Simulation summary

We ran PBE+D3(BJ) on Au (Fm3̄m, No. 225) (-2.25% isotropic strain within the (001) plane) (remark: doubtful) and found that its strain-induced change in total energy is 4.458 meV/atom.
We ran DFT-LDA on Ga4Al2P3As3 (P3m1) (+1% uniaxial strain along [11-20]) and found that its electron effective mass is 0.11 mₑ.
We ran SevenNet-l3i5 (machine-learned potential) on NiCu (P6̄m2, No. 187) and found that its volume is 11.3 Å3/atom.
When L12 PtNi₃ is calculated with DFT (PBE), the lowest Γ-point phonon frequency excluding acoustic modes (imaginary reported as negative) is 149.9 1/cm.
We ran PET-MAD-S 1.6 (machine-learned potential) on Ti5MoN6 (C2/m) and found that its volume is 9.6 Å3/atom.
We ran TPSS on a 2D sheet of AuBr (in-plane uniaxial ε = +3%, ⊥ shortest lattice translation) and found that its ionisation energy is 5.43 eV.
When In₂Ga₃B₃N₈ (Pm, No. 6) is calculated with r2SCAN meta-GGA, the density ρ is 5.965 g/cm³, the mean distance to the closest neighbouring atom is 1.724 Å, the cell parameter a is 5.282 Å, the length of lattice vector b is 3.052 Å, the unit-cell parameter c is 10.07 Å and the ∠(a, c) of the conventional cell is 90.14 degrees.
When YScIn₂N₄ (P2/m, No. 10) is calculated with MACE-MPA-0 (machine-learned potential), the volume is 13.1 Å3/atom.